Simulation summary

crystal, space group, case, functional, remark, result, expt.
CH4, I-43m, at 1 GPa, HSE06+D3, doubtful: two programs disagree under rVV10, hole conductivity effective mass (directional harmonic mean) 1.623 mₑ, -
As2Ca3MgN2Zn2, "Pm, no. 6", -, GGA-PBEsol, -, hole conductivity effective mass (directional harmonic mean) 0.150 mₑ; median optical excitation energy 3.583 eV, -
Ag4Al2GaInS8, "Amm2, no. 38", -, r²SCAN, doubtful, hole conductivity effective mass (directional harmonic mean) 1.032 mₑ, -
AgFO2Se, "P21/m, no. 11", -, SOGGA11, doubtful, hole conductivity effective mass (directional harmonic mean) 2.641 mₑ, -
S2Sc2Se, "R-3m, no. 166", -, LDA, -, hole conductivity effective mass (directional harmonic mean) 0.366 mₑ, -
MoS3SeW, -, "free-standing 2D crystal, uniaxially strained in-plane by +2%, normal to a shortest lattice vector, remaining dimensions unchanged", r²SCAN, -, "hole conductivity effective mass (directional harmonic mean) 2.201 mₑ; elastic strain energy 5.022 meV/atom; σ2D (uniaxial, tensile positive) 2.641 N/m", -
Li2SiSeO6, R3, on the lattice of Li2SiTeO6, LDA, -, hole conductivity effective mass (directional harmonic mean) 2.648 mₑ, -
K2MgSe3SiTe, "Cm, no. 8", -, PBEsol+SOC, doubtful, hole conductivity effective mass (directional harmonic mean) 0.610 mₑ, -
Ca2AuO2Cl, R-3m, -, GGA-PBEsol, doubtful, hole conductivity effective mass (directional harmonic mean) 6.923 mₑ, -
silver copper chloride Ag4CuCl5, "R3m, no. 160", "biaxial ε∥ = +2.4%, (0001) plane", GGA-PBEsol, doubtful: the gap is so narrow that the bands may be inverted, hole conductivity effective mass (directional harmonic mean) 1.072 mₑ, -
C7H5As, "Pc, no. 7", -, rVV10, -, hole conductivity effective mass (directional harmonic mean) 1.534 mₑ, -
Hg4SeSnTe4, "Cm, no. 8", -, GGA-PBEsol, doubtful: the gap is so narrow that the bands may be inverted, hole conductivity effective mass (directional harmonic mean) 0.630 mₑ, -
C8H10, P21/c, at 3 GPa, OFR2, doubtful, hole conductivity effective mass (directional harmonic mean) 4.028 mₑ, -
Mg2Cd5Te7, R3m, "+2.25% biaxial strain in the (0001) plane, other dimensions held", GGA-PBEsol, -, hole conductivity effective mass (directional harmonic mean) 0.215 mₑ; elastic strain energy 8.894 meV/atom; mean biaxial stress (tension positive) 1.900 GPa, -
CuTeBiSe, R3m, -, GGA-PBEsol, doubtful: the gap is so narrow that the bands may be inverted, hole conductivity effective mass (directional harmonic mean) 0.259 mₑ, -
AsNa6PS8, "Pm, no. 6", [001] axis strained uniaxially by +1%, vdW-DF-cx, doubtful, hole conductivity effective mass (directional harmonic mean) 4.716 mₑ, -
InGaAl6Sb8, Cm, -, optPBE-vdW, -, hole conductivity effective mass (directional harmonic mean) 0.157 mₑ, -
cubic perovskite O3SiSr, -, -, MS2, doubtful, hole conductivity effective mass (directional harmonic mean) 0.909 mₑ, -
C12H36Cl12O6S6Tc3, "P-1, no. 2", at 3 GPa, LDA, doubtful, hole conductivity effective mass (directional harmonic mean) 5.138 mₑ, -
C7H5Br2NO2, "P-1, no. 2", [010] axis strained uniaxially by +2%, r2SCAN+D3(BJ), -, hole conductivity effective mass (directional harmonic mean) 2.740 mₑ; elastic strain energy 0.353 meV/atom; tension-positive uniaxial stress 0.453 GPa, -
CH7P7O4, "Pc, no. 7", at 1.5 GPa, HSEsol, doubtful, hole conductivity effective mass (directional harmonic mean) 1.230 mₑ, -
barium strontium titanium oxide Ba5SrTi4O14, "Amm2, no. 38", at 4.5 GPa, PBEsol+U, doubtful, hole conductivity effective mass (directional harmonic mean) 1.238 mₑ, -
Cd3Zn2Se2Te3, R3m, +4.5% shear strain between [1-100] and [0001], WC, -, hole conductivity effective mass (directional harmonic mean) 0.183 mₑ, -
Sc2Se2SnTe2, "C2, no. 5", C2 site ordering, GGA-PBEsol, -, hole conductivity effective mass (directional harmonic mean) 0.300 mₑ; E − E(Imm2 ordering) -8.356 meV/atom, -
Si, "C2/m, no. 12", "+3.6% biaxial strain in (010), no Poisson relaxation", GFN1-xTB (tight binding), -, hole conductivity effective mass (directional harmonic mean) 0.385 mₑ; elastic strain energy 27.38 meV/atom; mean biaxial stress (tension positive) 4.779 GPa, unstrained Si (phase not stated): hole mass 0.16 m_e (lowest hole mass)
magnesium cadmium chloride MgCd2Cl6, "C2/m, no. 12", -, r2SCAN+rVV10, -, hole conductivity effective mass (directional harmonic mean) 1.656 mₑ, -
Mo2VReS8, Imm2, -2.4% biaxial strain in the (010) plane, rev-vdW-DF2, -, hole conductivity effective mass (directional harmonic mean) 1.098 mₑ; elastic strain energy 18.30 meV/atom; mean biaxial stress (tension positive) -7.082 GPa, -
GaGeKO4, "C2, no. 5", -, r²SCAN, doubtful, hole conductivity effective mass (directional harmonic mean) 5.069 mₑ, -
anatase (O2Ti), -, "+3.38% shear, axes [001] and [100]", r²SCAN, -, hole conductivity effective mass (directional harmonic mean) 1.487 mₑ; elastic strain energy 2.114 meV/atom; tangential stress 1.776 GPa, "unstrained O2Ti (anatase, I41/amd): hole mass 0.8 m_e"
indium bromide InBr, "Pm-3m, no. 221", -, MS0, -, hole conductivity effective mass (directional harmonic mean) 0.287 mₑ, -
zirconium platinum sulfide ZrPtS4, "P2/m, no. 10", "+1% [001] uniaxial strain, lateral dimensions fixed", rVV10, doubtful, hole conductivity effective mass (directional harmonic mean) 0.648 mₑ, -
Cl6GeSr, "R-3m, no. 166", -, GGA-PBEsol, -, hole conductivity effective mass (directional harmonic mean) 2.583 mₑ; C11 6.37 GPa; C12 2.76 GPa; C13 11.88 GPa; C33 70.03 GPa, -